First-principles data

r2SCAN predicts that the (201) AgSbO3 surface in Pmma, #51 has a surface energy σ of 1.1 J m-2. r2SCAN+rVV10 predicts that the (111) InMgY3CaSe8 surface in Pmc2_1, #26 has a surface energy σ of 0.7 J m-2. r2SCAN predicts that the (44-1) surface of PtGe3O8 in C2/c has a surface energy σ of 1.4 J m-2. r2SCAN+rVV10 gives the (11-20) surface of Sn2GeO6 in P321 a surface energy σ of 1.9 J m-2. r2SCAN predicts that the (110) Os4Pr3Ge13 surface in Pm-3n, #223 has a surface energy σ of 1.2 J m-2. r2SCAN predicts that the (13-2) V3TlS6 surface in Cm, #8 (remark: perhaps lowered by a distortion) has a surface energy σ of 0.2 J m-2. r2SCAN predicts that the (11-21) NiZr6Sb2 surface in P-62m, #189 (NSP calculation) has a surface energy σ of 1.6 J m-2. r2SCAN predicts that the (10-11) TaTi2N3 surface in P6_3/mmc, #194 has a surface energy σ of 2.8 J m-2. r2SCAN gives the (01-13) Sr2KNF2 surface in P-3m1, #164 a surface energy σ of 0.5 J m-2. r2SCAN gives the (14-50) surface of La3Ni4 in R-3 (no spin) a surface energy σ of 0.8 J m-2. r2SCAN+rVV10 gives the (210) GaBa2 surface in Pnma, #62 a surface energy σ of 0.5 J m-2. r2SCAN predicts that the (112) Pt5PaSi surface in P4/mmm, #123 has a surface energy σ of 1.4 J m-2. r2SCAN predicts that the (001) surface of TiSi in Pnma has a surface energy σ of 2.0 J m-2. r2SCAN predicts that the (120) surface of Y5Rh4 in Pnma has a surface energy σ of 1.2 J m-2. PBEsol gives the (0001) Pd6Ba9O2 surface in R-3, #148 a surface energy σ of 0.5 J m-2. r2SCAN predicts that the (0001) Ni6MoNb surface in P-6m2, #187 (NSP calculation) has a surface energy σ of 2.3 J m-2. r2SCAN predicts that the (010) Be3ZnTe4 surface in Pmn2_1, #31 has a surface energy σ of 0.4 J m-2. r2SCAN predicts that the (131) NiCo2Ge3 surface in Cmmm, #65 has a surface energy σ of 1.4 J m-2. r2SCAN predicts that the (112) AgCaPO4 surface in Cmcm, #63 (remark: perhaps lowered by a distortion) has a surface energy σ of 0.7 J m-2. r2SCAN predicts that the (311) Mo3Sc surface in Fm-3m, #225 has a surface energy σ of 2.1 J m-2. r2SCAN predicts that the (510) Zr2MgO5 surface in C2/c, #15 (remark: perhaps lowered by a distortion) has a surface energy σ of 1.2 J m-2. r2SCAN gives the (210) cubic MnSrO3 surface a surface energy σ of 1.5 J m-2. r2SCAN+U predicts that the (101) Ta2Ni2Mg2O9 surface in Pbcn, #60 has a surface energy σ of 1.5 J m-2. r2SCAN gives the (01-12) surface of BaMgO2 in P3121 a surface energy σ of 1.1 J m-2.